DFT results

Calculations on a bismuth substitutional on tin (Bi_Sn) in TaSn2 in P3112, #151 (sublattice concentration 1/18) with optB88-vdW yield a density of electronic states g(E) within roughly 0.4 eV on either side of the Fermi level of 0.446 states/eV per atom.
Calculations on a titanium substitutional on bismuth (Ti_Bi) (site 2 of 2) in CuBi4Te7 in P-3m1, #164 (sublattice concentration 1/12) with DFT-LDA yield a density of electronic states g(E) within roughly 0.4 eV on either side of the Fermi level of 0.467 states/eV per atom.
With DFT (PBEsol), we obtain for Bi substituting for Ge in Pd6Cu2Ge in C2/m (1 in 4) a density of electronic states g(E) within roughly 0.4 eV on either side of the Fermi level of 0.595 states/eV per atom.
Calculations on a neutral W vacancy (next to 9 Nb and 5 W) in Nb4W3 in P1 (35-atom cell) with r2SCAN+SOC yield a density of electronic states g(E) within roughly 0.4 eV on either side of the Fermi level of 0.809 states/eV per atom.
Calculations on Ba2Au in I41/amd, #141 with HSE06 hybrid DFT yield a density of electronic states g(E) within roughly 0.4 eV on either side of the Fermi level of 0.705 states/eV per atom.
With DFT (PBEsol), we obtain for neutral molybdenum on the selenium site (Mo_Se) (next to 2 Mo and 1 W) in a sheet of WMoVSe6 (simulation box of 27 atoms) (remark: doubtful: the moment doesn't fit the electron count, so bands are partly filled on this k-mesh) a density of electronic states g(E) within roughly 0.4 eV on either side of the Fermi level of 0.312 states/eV per atom, a DOS spin polarization near EF of -8.16 %, a M_tot per cell of 0.815 Bohr magnetons and a largest on-site spin moment of 0.343 Bohr magnetons.
Calculations on Co2VSiGe in Cmcm, #63 with DFT (PBEsol) yield a density of electronic states g(E) within roughly 0.4 eV on either side of the Fermi level of 0.982 states/eV per atom, a DOS spin polarization near EF of 6.31 %, a largest on-site spin moment of 0.358 Bohr magnetons and an enthalpy of mixing ΔH_mix from the I4/mmm end members Co2VSi2 and Co2VGe2 of 3.820 meV atom⁻¹.
Calculations on a bromine substitutional on selenium (Br_Se) (next to 2 Au and 1 Mn) in MnAuSe4 in P2/m, #10 (with 6.25% bromine) with DFT (PBEsol) yield a density of electronic states g(E) within roughly 0.4 eV on either side of the Fermi level of 0.428 states/eV per atom, a DOS spin polarization near EF of -37.20 %, a M_tot per cell of 7.605 Bohr magnetons and a largest on-site spin moment of 2.287 Bohr magnetons.
Calculations on Rh substituting for Pt in L12 PtNi3 in Pm-3m (1 in 8) with AM05 yield a density of electronic states g(E) within roughly 0.4 eV on either side of the Fermi level of 1.551 states/eV per atom, a DOS spin polarization near EF of -46.75 % and a largest on-site spin moment of 0.767 Bohr magnetons.
Calculations on a neutral Ag vacancy (next to 4 Ag and 6 Al) in YAg5Al7 in C2 (26-atom cell) with DFT-LDA yield a density of electronic states g(E) within roughly 0.4 eV on either side of the Fermi level of 0.278 states/eV per atom.
Calculations on KV3Sb5 in P6/mmm with r2SCAN+rVV10 yield a density of electronic states g(E) within roughly 0.4 eV on either side of the Fermi level of 0.568 states/eV per atom.
Calculations on a tin substitutional on platinum (Sn_Pt) in CaF2-type PtAl2 (sublattice concentration 1/16) with r2SCAN+rVV10 yield a density of electronic states g(E) within roughly 0.4 eV on either side of the Fermi level of 0.348 states/eV per atom.
Calculations on Sc2V2GeSi in P4mm, #99 with DFT (PBEsol) yield a density of electronic states g(E) within roughly 0.4 eV on either side of the Fermi level of 0.830 states/eV per atom, a DOS spin polarization near EF of 0.36 % and a largest on-site spin moment of 0.153 Bohr magnetons.
Calculations on a ruthenium substitutional on cobalt (Ru_Co) in Fe2CoGa in P4/mmm, #123 (sublattice concentration 1/8) with r2SCAN meta-GGA yield a density of electronic states g(E) within roughly 0.4 eV on either side of the Fermi level of 0.514 states/eV per atom, a DOS spin polarization near EF of -34.41 %, a M_tot per cell of 53.6 Bohr magnetons and a largest on-site spin moment of 2.786 Bohr magnetons.
With SOGGA11, we obtain for neutral titanium on the aluminum site (Ti_Al) in HfTi5AlC3 in R3m, #160 (simulation box of 40 atoms) a density of electronic states g(E) within roughly 0.4 eV on either side of the Fermi level of 0.632 states/eV per atom.
With DFT (PBEsol), we obtain for Zn substituting for Fe in Ba3Fe2InO9 in P-3m1 (1 in 4) a density of electronic states g(E) within roughly 0.4 eV on either side of the Fermi level of 0.385 states/eV per atom, a DOS spin polarization near EF of -19.45 %, a M_tot per cell of 10.2 Bohr magnetons and a largest on-site spin moment of 2.288 Bohr magnetons.